Computed values

Calculations on CuNi (space group #187) with PET-OMat-S (machine-learned potential) yield a ΔEf of 0.03 eV/atom.
Calculations on MoSi3C4 (space group #156) with GGA-PBEsol yield a ΔEf of 0.04 eV/atom.